formula & symmetry & system & functional & result \\
\hline
CaSiAs2 & Pna21 & - & HSE06 & computed band gap 1.99 eV \\
orthorhombic Tl₂PtSe₂ & Pbam & (310) facet & r2SCAN+rVV10 & surface energy 0.46 J/m² \\
tetragonal KBa₃Hf₂Nb₂O₁₂ & P-4m2 & - & r²SCAN & shear modulus 106 GPa; Young's modulus 265 GPa \\
2H-YCuO₂ & - & - & r2SCAN+U & density 4.99 g/cm³; energy above competing phases 15 meV/atom \\